{"formula": "zinc-blende MgSe", "sg": "F-43m", "xc": "PBEsol+D3", "remark": "without LO-TO splitting", "highest optical phonon frequency at Γ [cm^-1]": 289}
{"formula": "BaAg3Ge", "sg": "I4mm", "case": "on the lattice of BaAg3Pb", "xc": "PET-OMAD-S (machine-learned potential)", "lowest zone-center optical phonon frequency (negative if imaginary) [cm^-1]": 35.26}
{"formula": "AgBaF₃", "sg": "Pm3̄m, no. 221", "xc": "LDA", "remark": "doubtful: it includes the strain energy of another functional's geometry", "formation energy from the elements [eV per atom]": -2.46}
{"formula": "TiSn₃S₄Se₄", "sg": "P3m1, no. 156", "xc": "r2SCAN+D3(BJ)", "lowest zone-center optical phonon frequency (negative if imaginary) [cm^-1]": 51.82}
{"formula": "Sn₃CSi₆", "sg": "Cm, no. 8", "xc": "PET-OMAD-S (machine-learned potential)", "Voigt–Reuss–Hill shear modulus [GPa]": 40.22, "VRH Young's modulus [GPa]": 103.2, "highest Γ-point phonon frequency of the simulation cell [cm^-1]": 690.4, "isotropic Poisson ratio (VRH)": 0.283, "empirically estimated Vickers hardness [GPa]": 6.073, "isotropic aggregate V_P [km/s]": 5.660}
{"formula": "W₃TiCN₃", "sg": "P4mm, no. 99", "case": "in the Hf₃TiCN₃ lattice", "xc": "PBEsol", "density of states N(E) averaged over approximately E_F ± 0.2 eV [states/eV per atom]": 0.523}
{"formula": "PbGe2Br6", "sg": "C2/m", "xc": "EV93", "calculated minimum direct energy gap [eV]": 2.643}
{"formula": "Nb₂Co", "sg": "I4/mmm, no. 139", "xc": "LAK", "magnetic moment [μB/atom]": 0.50}